{"compound": "CrB-type CoY (001)", "system": "top layer CoY, then CoY", "method": "DFT-r2SCAN", "isotropic surface stress f (tensile positive) [N/m]": 1.1}
{"compound": "AuPd₃Mg₄ (0001)", "space_group": "R3̄m, #166", "system": "top layer a half-occupied layer of Au, then Mg", "method": "DFT-r2SCAN", "isotropic surface stress f (tensile positive) [N/m]": 1.5}
{"compound": "BaGe₇P₁₂ (101̄1)", "space_group": "R3̄, #148", "system": "top layer a half-occupied layer of Ba, then Ge", "method": "DFT-r2SCAN", "isotropic surface stress f (tensile positive) [N/m]": 0.8}
{"compound": "Ta3SiN", "space_group": "Cmcm", "system": "(130) surface, ending in Si over Ta", "method": "DFT-r2SCAN", "isotropic surface stress f (tensile positive) [N/m]": 3.5}
{"compound": "Ag₃CsSe₂ (010)", "space_group": "C2/m, #12", "system": "top layer Ag3CsSe2, then Ag3CsSe2", "method": "r²SCAN+rVV10", "isotropic surface stress f (tensile positive) [N/m]": 0.1}
{"compound": "Chevrel-phase Mo₆YSe₈ (011̄2)", "system": "top layer Se, then a half-occupied layer of Se and Mo", "method": "DFT-r2SCAN", "isotropic surface stress f (tensile positive) [N/m]": 0.9}
{"compound": "Sc4GeTe4", "space_group": "C2/m", "system": "(101) surface, ending in ScTe2 (out of Sc4GeTe4) over Sc3GeTe2 (out of Sc4GeTe4) and Sc4GeTe4", "method": "r²SCAN+rVV10", "isotropic surface stress f (tensile positive) [N/m]": 0.0}
{"compound": "Heusler InZrAu₂ (100)", "system": "top layer a half-occupied layer of Au, then ZrIn", "method": "DFT-r2SCAN", "isotropic surface stress f (tensile positive) [N/m]": 1.4}
{"compound": "Ga₃LaSr (130)", "space_group": "Cmcm, #63", "system": "top layer Ga, then Ga and La", "method": "DFT-r2SCAN", "isotropic surface stress f (tensile positive) [N/m]": -0.2}
{"compound": "LaPt2Cu3", "space_group": "Cmmm", "system": "(001) surface, ending in half a plane of LaCu2 over Pt2Cu", "method": "DFT-r2SCAN", "isotropic surface stress f (tensile positive) [N/m]": 1.6}
{"compound": "Pt₃FeV₂ (010)", "space_group": "Cmmm, #65", "system": "top layer VPt, then FePt", "method": "DFT-r2SCAN", "isotropic surface stress f (tensile positive) [N/m]": 2.6}
{"compound": "Ca2ScWO6", "space_group": "P21/c", "system": "(010) surface, ending in O over O and Ca", "method": "r²SCAN+U", "isotropic surface stress f (tensile positive) [N/m]": 0.4}
{"compound": "GaPtNd (001)", "space_group": "Pnma, #62", "system": "top layer Ga, then Pt", "method": "DFT-r2SCAN", "isotropic surface stress f (tensile positive) [N/m]": 0.8}
{"compound": "NiPt₂Ge (111)", "space_group": "Fmmm, #69", "system": "top layer Pt, then PtGe", "method": "DFT-r2SCAN", "isotropic surface stress f (tensile positive) [N/m]": 3.9}
{"compound": "1T-vanadium diselenide (011̄3)", "system": "top layer Se, then V", "method": "r²SCAN+rVV10", "isotropic surface stress f (tensile positive) [N/m]": 0.5}
{"compound": "TaW3", "space_group": "Cmcm", "system": "(001) surface, ending in TaW3 over TaW3", "method": "DFT-r2SCAN", "isotropic surface stress f (tensile positive) [N/m]": 4.4}